Computed values

Crystal; Case; Functional; Remark; ΔE_rxn (separated reactants → adsorbed products) [eV]; Overall energy change of reaction from isolated reactants to isolated products [eV]
a-HfO2 with 6.7 F/nm²; "reaction [C2H6N]* + MoO2Cl2 → Cl* + [C2H6N]MoO2Cl at a full inhibitor layer of (dimethylamino)trimethylsilane (bound by SiMe3(NMe2) + F* → C2H6N* + SiC3H9F; 2.5 per nm²), less one molecule per cell,, 1.19 nm² surface unit cell"; ωB97M-V//r2SCAN+rVV10; "not checked against measurements; one patch of a glass that a learned potential made; other bonds change too; the slab has a lower form"; -2.25; -0.79